At the a mean-field microkinetic model on r2SCAN+rVV10//rev-vdW-DF2 (worse than guessing on published processes) level, thermal ALD of molybdenum films on Mo(110) from MoOF4, with Al(CH3)3 as the second reactant (doses: 10 Pa for 2 s then 100 Pa for 10 s, with 5 s purges) (remark: this model missed its lab check; saturation is unsure, as dense layers rebuild the surface; no growth of Mo, with solid C favoured; that may be false, as this functional puts deposition too far uphill) shows a net Mo loading per cycle at T = 100 °C of 0.00 atoms/nm², a net Mo loading per cycle at T = 200 °C of 0.00 atoms/nm², a net Mo loading per cycle at T = 300 °C of 0.00 atoms/nm² and a net Mo loading per cycle at T = 400 °C of 0.00 atoms/nm².